With vdW-DF-cx, we obtain for the Ru-Ir compound RuIr₃ (space group Pm-3m) an energy of formation of -0.03 eV/atom.